We ran PBEsol on an isolated sheet of ordered W0.5Mo0.5Se2 (in-plane εxx = εyy = +2%) (remark: without LO-TO splitting) and found that its maximum zone-center phonon frequency (no LO-TO splitting) is 329 cm-1.

We ran PET-OMAD-S (machine-learned potential) on ordered Mg0.4Zn0.6O [No. 166] (-1% [11-20] uniaxial strain) and found that its elastic strain energy is 0.765 meV atom⁻¹ and its uniaxial stress (+ tensile, − compressive) is -2.581 GPa.

We ran PBEsol on an isolated sheet of ZrMo2S6 (same cell size and shape as ZrSn2S6) and found that its work function is 6.00 eV.

When GaAlO3 [No. 160] ((11-20)-plane biaxial strain: +1.6%) is calculated with TASK, the effective mass of electrons is 0.35 m₀.